{"formula": "tetragonal BaAu3Ge(100) surface", "sg": "I4mm, tetragonal", "case": "11.9 Å film", "xc": "AM05", "near-Fermi-level density of states (DOS, window half-width ≈ 0.2 eV) [states/eV per atom]": 0.401}